Simulation summary

1. TaO (P4/nmm), -1.2% uniaxial strain along [001]: optPBE-vdW calculated energy gap 0.00 eV
2. orthorhombic In₂Ba (Imma, no. 74), +1.5% biaxial strain in the (001) plane: DFT-PBEsol calculated energy gap 0.00 eV
3. RuB (P-6m2): PBEsol+DMFT calculated energy gap 0.00 eV
4. rhombohedral BiMgO₃ (R3̄, no. 148), -2% biaxial strain in the (10-10) plane: BEEF-vdW calculated energy gap 0.86 eV
5. rhombohedral Fe₂NaIO₆ (R3, no. 146): LDA+U calculated energy gap 1.90 eV
6. La4PdPtSi6 (C2): HSEsol calculated energy gap 0.00 eV
7. trigonal VRu₄HfN₆ (P3m1, no. 156): DFT-r2SCAN calculated energy gap 0.00 eV
8. monoclinic CdCu₂GeSe₃Te (Cm, no. 8), -1% uniaxial strain along [010]: DFT-HSE06 calculated energy gap 0.81 eV
9. Co2IrSi3 (P4/mmm), on the lattice of Ru2IrSi3: DFT-PBEsol calculated energy gap 0.00 eV
10. tetragonal BaO2 (I4/mmm), -0.75% uniaxial strain along [001]: DFT-HSE06 calculated energy gap 3.72 eV
11. tetragonal InScLa₂N₄ (P4/mmm, no. 123): DFT-r2SCAN calculated energy gap 0.00 eV
12. tetragonal IrTi₂ (I4/mcm, no. 140): DFT-HSE06 calculated energy gap 0.00 eV